DFT results

At the r2SCAN level, a neutral sulfur monovacancy (V_S) in hexagonal lanthanum oxysulfide (S-rich) shows a formation energy of 5.30 eV.
At the r2SCAN level, a neutral lanthanum monovacancy (V_La) in In5IrLa (P4/mmm) (La-rich) shows a formation energy of 3.03 eV.
According to r2SCAN, a neutral silicon monovacancy (V_Si) in pyrite-type silicon diphosphide (Pa-3) (Si-rich) (remark: ends as P on Si's site beside a vacancy of P) has a formation energy of 2.60 eV.
According to r2SCAN, a neutral scandium monovacancy (v_Sc) in Sc2VO8As (I-4m2) (Wyckoff 2c, x = 0, y = 0.5, z = 0.25, scandium-rich) has a formation energy of 15.13 eV.
According to r2SCAN+U, a neutral oxygen monovacancy (V_O) in chromium potassium sulfate (KCr(SO4)2) (P-3) (Wyckoff 2d, x = 1/3, y = 2/3, z = 0.11, oxygen-rich growth) has a formation energy of 2.86 eV.
According to r2SCAN, a neutral oxygen monovacancy (V_O) in IrRuO4 (Cmmm) (4i site at (0, 0.31, 0), O-rich conditions) has a formation energy of 3.81 eV.
At the r2SCAN level, a neutral gallium monovacancy (V_Ga) in Ga5CoTm (P4/mmm) (Wyckoff 1c, x = 0.5, y = 0.5, z = 0, gallium-rich) shows a formation energy of 1.09 eV.
At the r2SCAN+rVV10 level, a neutral nitrogen monovacancy (V_N) in CH7CuN9 (C2/c) (Wyckoff site 8f, x = 0.11, y = -0.0, z = 0.06, N-rich chemical potential) shows a formation energy of -1.14 eV.
At the r2SCAN level, a neutral Ge vacancy in ScCuGe (P-62m) (site 1a at 0 0 0, Ge-rich) shows a formation energy of 2.62 eV.
According to r2SCAN, a neutral oxygen monovacancy (V_O) in copper ultraphosphate (CuP4O11) (P-1) (2i site at (0.04, 0.72, 0.95), O-rich conditions) has a formation energy of 3.37 eV.
At the r2SCAN level, a neutral mercury monovacancy (V_Hg) in SnHgEu (P63mc) (Hg-rich) shows a formation energy of 0.91 eV.
At the r2SCAN+rVV10 level, a neutral zinc monovacancy (V_Zn) in ordered Hg0.8Zn0.2Te (R3m) (Zn-rich) shows a formation energy of 1.87 eV.
At the r2SCAN level, a neutral indium monovacancy (V_In) in In4Rh2Y5 (Pbam) (4h site at (0.21, 0.57, 0.5), In-rich conditions) shows a formation energy of 2.13 eV.
According to r2SCAN, a neutral titanium monovacancy (V_Ti) in ordered Hf0.25Ti0.75N (Pm-3m) (Ti-rich) has a formation energy of 2.46 eV.
At the r2SCAN level, a neutral fluorine monovacancy (V_F) in RhAg2F6 (P42/mnm) (4f position, fractional coordinates 0.27, 0.27, 0, F-rich chemical potential) shows a formation energy of 3.04 eV.
At the r2SCAN level, a neutral niobium monovacancy (V_Nb) in A15 IrNb3 (Nb-rich) shows a formation energy of 3.19 eV.
At the r2SCAN+rVV10 level, a neutral arsenic monovacancy (V_As) in ordered In0.5Ga0.5As (I-42d) (As-rich) shows a formation energy of 2.95 eV.
At the r2SCAN level, a neutral Zr vacancy in Zr3Te (P42/n) (site 8g at 0.1 0.23 0.04, Zr-rich) shows a formation energy of 1.06 eV.
According to r2SCAN, a neutral Mg vacancy in MgS2O7 (P-1) (site 1h at 0.5 0.5 0.5, Mg-rich) has a formation energy of 11.34 eV.
According to r2SCAN, a neutral Y vacancy in Y2Ni3Si5 (Ibam) (Y-rich) has a formation energy of 3.97 eV.
At the r2SCAN level, a neutral silicon monovacancy (V_Si) in RuYSi (Pnma) (Si-rich) shows a formation energy of 3.55 eV.
At the r2SCAN level, a neutral Zr vacancy in BaZrF6 (P21/c) (Zr-rich) shows a formation energy of 21.87 eV.
According to r2SCAN, a neutral P vacancy in Ba2Cu2P2Te2O13 (C2/c) (P-rich) has a formation energy of 11.02 eV.
According to r2SCAN, a neutral thulium monovacancy (V_Tm) in FeTm3Si3 (C2/m) (4i site at (0.25, 0, 0.23), Tm-rich conditions) has a formation energy of 3.47 eV.